| crystal | case | method | remark | E_B(W 4f7/2) (E_F = 0, calibrated to one experimental line) [eV] | W 4f7/2 core-level shift with respect to the substrate line [eV] |
|---|---|---|---|---|---|
| bare W(110) slab | surface W atom (bonded to 10 W, and to F and Cl of the adsorbate; 0.1 Å above the adsorbate-free surface's top heavy atom) beside reacted ClF3 (split into Cl (on W) and 3 × F (on W)), coverage 0.88 × 10¹⁴ cm⁻² | RPBE ΔSCF on r²SCAN+rVV10 geometries | its lab check passed, but had no case like this; other products may be lower | 31.42 | 0.02 |